DFT results

La2O3 [R-3c], at 300 K by DFT (r2SCAN) → lattice thermal conductivity κ<sub>L</sub> in the a direction 5.7 W/m-K, lattice thermal conductivity along [010] 5.7 W/m-K, phonon thermal conductivity parallel to c 4.6 W/m-K
Zn<sub>3</sub>ScGaO<sub>6</sub> [R3m], for T = 300 K by DFT (r2SCAN) → lattice thermal conductivity κ<sub>L</sub> in the a direction 24 W/m-K, lattice thermal conductivity along [010] 24 W/m-K, phonon thermal conductivity parallel to c 11 W/m-K
Cu<sub>2</sub>FeAsO<sub>6</sub> [P1], for T = 300 K by r2SCAN+U → lattice thermal conductivity κ<sub>L</sub> in the a direction 6.6 W/m-K, lattice thermal conductivity along [010] 6.2 W/m-K, phonon thermal conductivity parallel to c 6.7 W/m-K
Ge<sub>2</sub>TeS<sub>2</sub> [Cc], for T = 600 K by r2SCAN+rVV10 → lattice thermal conductivity (k<sub>L</sub>) 0.41 W/m-K, κ<sub>lat</sub> without phonon-isotope scattering 0.41 W/m-K, phonon thermal conductivity for a grain size of 100 nm 0.38 W/m-K, phonon thermal diffusivity 0.33 mm²/s, C<sub>V</sub>/V 1.25 MJ/(m³ K), anharmonic phonon linewidth as a percentage of phonon frequency (weighted by heat capacity) 7.7
AgPdF6 [P-1], at 300 K by DFT (r2SCAN) → lattice thermal conductivity κ<sub>L</sub> in the a direction 2.0 W/m-K, lattice thermal conductivity along [010] 3.2 W/m-K, phonon thermal conductivity parallel to c 3.6 W/m-K
NiO2 [P63mc], at 600 K by r2SCAN+U+rVV10 → lattice thermal conductivity κ<sub>L</sub> in the a direction 170 W/m-K, lattice thermal conductivity along [010] 170 W/m-K, phonon thermal conductivity parallel to c 1.7 W/m-K
yttrium fluoride [Cmcm], for T = 600 K by DFT (r2SCAN) → lattice thermal conductivity (k<sub>L</sub>) 3.1 W/m-K, κ<sub>lat</sub> without phonon-isotope scattering 3.1 W/m-K, phonon thermal conductivity for a grain size of 100 nm 2.8 W/m-K, phonon thermal diffusivity 0.95 mm²/s, C<sub>V</sub>/V 3.32 MJ/(m³ K), anharmonic phonon linewidth as a percentage of phonon frequency (weighted by heat capacity) 5.8
CsTi2Cl7 [P21/m], at 600 K by r2SCAN+U+rVV10 → lattice thermal conductivity (k<sub>L</sub>) 0.48 W/m-K, κ<sub>lat</sub> without phonon-isotope scattering 0.49 W/m-K, phonon thermal conductivity for a grain size of 100 nm 0.46 W/m-K, phonon thermal diffusivity 0.32 mm²/s, C<sub>V</sub>/V 1.53 MJ/(m³ K), anharmonic phonon linewidth as a percentage of phonon frequency (weighted by heat capacity) 7.9